CoNiCu in P4/nmm, (100) surface, 6.2 Å film
functional: PET-OMat-S (machine-learned potential)
surface energy: 2.21 J/m²

PRuS(100) slab in P2₁/c, No. 14, 5.3 Å thick layer
functional: r²SCAN
surface energy: 1.33 J/m²

CrN₃TiZr(110) slab in I4mm, No. 107, 8.7 Å thick layer
functional: GGA-PBEsol
surface energy: 1.25 J/m²

MgPd₄Pt(100) slab in Cmmm, No. 65, 3.9 Å thick layer
functional: mBEEF
remark: doubtful: it includes the strain energy of another functional's geometry
surface energy: 1.58 J/m²